- ScNi₆Ge₄ (space group R3̄m): r2SCAN meta-GGA (remark: the magnetic order is undecided) largest local moment 0.19 Bohr magnetons, magnetization 0.11 T, unsigned degree of spin polarisation at EF 10 %, energy advantage of parallel spin alignment over the best alternative arrangement 1 meV per magnetic atom
- NiAsO₃ (space group P1): r2SCAN+U+rVV10 largest local moment 1.70 Bohr magnetons, magnetization 0.00 T, energy advantage of parallel spin alignment over the best alternative arrangement -8 meV per magnetic atom
- Ag8Hg3MnGe4O16 (space group Imm2): HSEsol largest local moment 4.06 Bohr magnetons, magnetization 0.13 T
- Ni3Ga (space group Pm-3m): OFR2 largest local moment 0.32 Bohr magnetons, magnetization 0.23 T, unsigned degree of spin polarisation at EF 61 %, energy advantage of parallel spin alignment over the best alternative arrangement 15 meV per magnetic atom; vs experimental value: Ni3Ga (Pm-3m): saturation moment per atom = 0.029 μB (doped with 0.1 at.% Fe; printed per Fe atom, magnetization)